First-principles data

Formula & Symmetry & Method & Result \\
\hline
Au4Ga3Sn & Pmm2 & r²SCAN & electrons per atom (filled shells, Sn 5s) 1.6; band centre from the Fermi level (filled shells, Sn 5s) -7.28 eV; electrons per atom (filled shells, Sn 5p) 2.5; band centre from the Fermi level (filled shells, Sn 5p) -4.13 eV \\
K2PbNiF6 & Pmmn & r2SCAN+U & electrons per atom (filled shells, Ni 3d) 8.1; band centre from the valence band top (filled shells, Ni 3d) -2.06 eV; electrons per atom (filled shells, F 2p) 5.7; band centre from the valence band top (filled shells, F 2p) -3.18 eV \\
LaSc3Ga4 & Pmma & r²SCAN & electrons per atom (filled shells, La 5d) 2.6; band centre from the Fermi level (filled shells, La 5d) -2.20 eV; electrons per atom (filled shells, La 4f) 0.2; band centre from the Fermi level (filled shells, La 4f) -1.27 eV; electrons per atom (filled shells, Sc 3d) 1.8; band centre from the Fermi level (filled shells, Sc 3d) -1.73 eV \\
PtAu2In2Bi2 & C2/m & r2SCAN+rVV10 & electrons per atom (filled shells, Pt 5d) 9.0; band centre from the Fermi level (filled shells, Pt 5d) -3.54 eV; electrons per atom (filled shells, Au 5d) 9.6; band centre from the Fermi level (filled shells, Au 5d) -4.96 eV; electrons per atom (filled shells, In 5s) 1.4; band centre from the Fermi level (filled shells, In 5s) -5.43 eV \\
CuAgZnGa & P4mm & r²SCAN & electrons per atom (filled shells, Cu 3d) 9.8; band centre from the Fermi level (filled shells, Cu 3d) -3.72 eV; electrons per atom (filled shells, Ag 4d) 9.8; band centre from the Fermi level (filled shells, Ag 4d) -5.53 eV; electrons per atom (filled shells, Zn 3d) 10; band centre from the Fermi level (filled shells, Zn 3d) -7.93 eV \\
Ba2MgPd4Sb3 & P-4m2 & r²SCAN & electrons per atom (filled shells, Sb 5p) 3.9; band centre from the Fermi level (filled shells, Sb 5p) -2.99 eV \\
Ba5MgZn4 & P4/mmm & r²SCAN & electrons per atom (filled shells, Ba 5p) 6.0; band centre from the Fermi level (filled shells, Ba 5p) -14.12 eV; electrons per atom (filled shells, Zn 3d) 10; band centre from the Fermi level (filled shells, Zn 3d) -7.20 eV \\
SrNi4SbAs2 & P4/mmm & r²SCAN & electrons per atom (filled shells, Ni 3d) 8.9; band centre from the Fermi level (filled shells, Ni 3d) -2.03 eV; electrons per atom (filled shells, Sb 5s) 1.6; band centre from the Fermi level (filled shells, Sb 5s) -10.52 eV; electrons per atom (filled shells, Sb 5p) 3.7; band centre from the Fermi level (filled shells, Sb 5p) -4.44 eV \\